Calculated properties

At the r2SCAN+rVV10 level, Au(111) on ZnO(11−20) (wurtzite structure) (remark: this method failed a lab check: a work of adhesion's change between two substrates) shows a work of separation of 0.980 J/m2, a work of adhesion (limited to the metal's work of cohesion) of 0.977 J/m2 and a contact angle θ of 102 degrees.
At the r2SCAN+rVV10 with HSE06 band edges level, RbCaF3(100) (Pm-3m)/Rb2CaH4(001) (I4/mmm), fit 2 shows a valence-band offset (film minus the substrate) of -4.18 eV and a conduction-band offset (film minus the substrate) of 0.110 eV.